Simulation summary

| Crystal | Case | Method | Remark | ε∞ perpendicular to c | High-frequency dielectric constant parallel to the c axis |
|---|---|---|---|---|---|
| wurtzite Zn0.67Mg0.33O with Sr on 16.7% of the cation sites | stress-free, one quasi-random Zn24Mg16Sr8O48 cell | r²SCAN | the same calculation in r2SCAN+rVV10 missed its lab check | 3.56 | 3.60 |
| (In, Gd)-codoped w-AlN with In on 8.33% and Gd on 8.33% of cation sites | zero external stress, random alloy modelled by one Al40In4Gd4N48 SQS | r²SCAN | the same calculation in r2SCAN+rVV10 missed its lab check | 4.72 | 4.87 |